With r2SCAN, we obtain for CN$_3$O$_2$Y$_6$ in C2/m, no. 12 a mean Bader basin volume (Y) of 13.4 Å³, a mean Bader basin volume (C) of 18.8 Å³, a mean Bader basin volume (O) of 14.4 Å³ and a mean Bader basin volume (N) of 16.1 Å³.
With r2SCAN+rVV10, we obtain for BaSr2SnSe4 in Imma a mean Bader basin volume (Ba) of 26.8 Å³, a mean Bader basin volume (Sr) of 19.8 Å³, a mean Bader basin volume (Sn) of 26.2 Å³ and a mean Bader basin volume (Se) of 39.2 Å³.